First-principles data

EuIr4In2Ge4 [I-42m] | PBEsol+U | largest longitudinal piezoelectric stress constant 0.26 C/m2 | maximum longitudinal piezoelectric strain coefficient 1.3 pC/N | maximum shear piezoelectric coefficient d 3.5 pC/N | magnitude of the hydrostatic piezoelectric strain constant 0.0 pC/N | effective g33 along the optimum direction 3.9 mV m/N | largest squared electromechanical coupling coefficient for thickness vibration 0.1 %
K3SbTe3 [P213] | r²SCAN+rVV10 and r²SCAN | largest longitudinal piezoelectric stress constant 0.01 C/m2 | maximum longitudinal piezoelectric strain coefficient 1.1 pC/N | magnitude of the hydrostatic piezoelectric strain constant 0.0 pC/N | effective g33 along the optimum direction 15.0 mV m/N | largest squared electromechanical coupling coefficient for thickness vibration 0.0 % | largest squared electromechanical coupling factor for thickness-shear vibration 0.0 %
YNbRh2Sb2 [Pmn21] | DFT (r2SCAN) | largest longitudinal piezoelectric stress constant 0.36 C/m2 | maximum longitudinal piezoelectric strain coefficient 2.3 pC/N | maximum shear piezoelectric coefficient d 3.7 pC/N | magnitude of the hydrostatic piezoelectric strain constant 1.2 pC/N | effective g33 along the optimum direction 11.1 mV m/N | largest squared electromechanical coupling coefficient for thickness vibration 0.3 %
Gd2Be2GeO7 [P-421m] | r²SCAN and HSE06 | largest longitudinal piezoelectric stress constant 0.26 C/m2 | maximum longitudinal piezoelectric strain coefficient 1.5 pC/N | maximum shear piezoelectric coefficient d 3.0 pC/N | magnitude of the hydrostatic piezoelectric strain constant 0.0 pC/N | effective g33 along the optimum direction 14.4 mV m/N | largest squared electromechanical coupling coefficient for thickness vibration 0.2 %
γ-ZrP (Zr(H2PO4)(PO4)·2H2O) | r²SCAN+rVV10 and r²SCAN | largest longitudinal piezoelectric stress constant 0.14 C/m2 | magnitude of the hydrostatic piezoelectric strain constant 1.6 pC/N
ZnGeAsP [I212121] | DFT (r2SCAN) | largest longitudinal piezoelectric stress constant 0.11 C/m2 | maximum longitudinal piezoelectric strain coefficient 0.9 pC/N | maximum shear piezoelectric coefficient d 2.1 pC/N | magnitude of the hydrostatic piezoelectric strain constant 0.0 pC/N | effective g33 along the optimum direction 7.3 mV m/N | largest squared electromechanical coupling coefficient for thickness vibration 0.1 %
Zn4P6N12Te [I-43m] | DFT (r2SCAN) | largest longitudinal piezoelectric stress constant 0.15 C/m2 | maximum longitudinal piezoelectric strain coefficient 0.7 pC/N | maximum shear piezoelectric coefficient d 1.3 pC/N | magnitude of the hydrostatic piezoelectric strain constant 0.0 pC/N | effective g33 along the optimum direction 9.9 mV m/N | largest squared electromechanical coupling coefficient for thickness vibration 0.1 %
MgZrPd2Sb2 [I-42d] | DFT (r2SCAN) | largest longitudinal piezoelectric stress constant 0.29 C/m2 | maximum longitudinal piezoelectric strain coefficient 2.5 pC/N | maximum shear piezoelectric coefficient d 5.1 pC/N | magnitude of the hydrostatic piezoelectric strain constant 0.0 pC/N | effective g33 along the optimum direction 12.3 mV m/N | largest squared electromechanical coupling coefficient for thickness vibration 0.2 %